Calculated properties

| Crystal | Case | Theory | Remark | Result |
|---|---|---|---|---|
| neutral Rb atom interacting with a neutral Ru atom in vacuum | lowest electronic state found, head-on collision, by centre-of-mass energy | scalar-relativistic Hartree-Fock | not checked against measurements | apsis of the collision at 1000 eV 0.655 Å; apsis of the collision at 3000 eV 0.4672 Å |
| NH2NH adsorbed on Ru(0001) already carrying 9.8 F adatoms per square nanometre | 1.02 nm² cell | rev-vdW-DF2 | - | closest N(ads)–Ru(surf) contact 2.07 Å; N–H bond length in the adsorbate 1.04 Å; d_N–N of the adsorbed species 1.43 Å |
| AlMe2(OiPr) adsorbed on hydroxylated monoclinic ZrO2(-111), with 4.5 bridging OH per nm² | coverage 0.75 per nm², intact | r2SCAN+rVV10 | a bond of the surface opens | net atoms-in-molecules (Bader) charge on the adsorbate 0.09 e; vacuum energy level shift on adsorption 0.19 eV |
| twin boundary on the (21-33) plane of hcp Hf | - | PBEsol+SOC + Landauer transport | the same calculation in r2SCAN missed its lab check | area-normalized resistance 2.21 fΩ m²; R̄ 53.9 %; area-normalized Landauer conductance 0.2440 ×10¹⁵ S/m² |
| clean Si0.75Ge0.25(001)-(2×1) at the in-plane lattice constant of Si (−1.0% strain) | reaction Ge (adatom) + Si (top layer) → Ge (top layer) + Si (adatom) (an adatom's exchange into the top layer), 2.36 nm² cell | transition-state theory on HSE06-D3(BJ)//r2SCAN+rVV10 | not checked against measurements; a spin crossing wasn't calculated; one random arrangement of the alloy | common logarithm of the reaction rate constant over the barrier (s⁻¹) at T = 400 °C 2.9; common logarithm of the reaction rate constant over the barrier (s⁻¹) at T = 600 °C 5.2; common logarithm of the reaction rate constant over the barrier (s⁻¹) at T = 800 °C 6.7; common logarithm of the reaction rate constant over the barrier (s⁻¹) at T = 1000 °C 7.7 |
| bare (110) face of tungsten | reaction HfCp2Me2 → Hf(C5H5)2Me* + Me* (HfCp2Me2 = bis(cyclopentadienyl)dimethylhafnium) at a full inhibitor layer of aniline (bound by aniline → C6H6N* + ½ H2; 2.0 per nm²), less one molecule per cell,, 1.48 nm² cell | optB88-vdW//r2SCAN+rVV10 | not checked against measurements | reaction energy before product desorption, relative to the separated reactants -0.69 eV |
| monoclinic (P21/c) ZrO2 with Nd on 6.25% of the cation sites and compensating vacancies on 1.56% of the O sites | stress-free, one quasi-random Zr30Nd2O63 cell | HSE06 on r2SCAN+rVV10 geometries | not checked against measurements | ΔE relative to the polar Pca2_1 phase -39.4 meV per formula unit |
| aqueous-phase reaction between H2O2 and SiH(OH)(SiH3)2 forming H2O and Si(OH)2(SiH3)2 | undissociated molecules at 1 mol/L in pure water, no explicit solvent | ωB97M-V/SMD//B3LYP-D4 | checked against only a few measurements | ΔG of reaction (25 °C) -431.0 kJ mol⁻¹; electronic energy change of the reaction -449.5 kJ mol⁻¹ |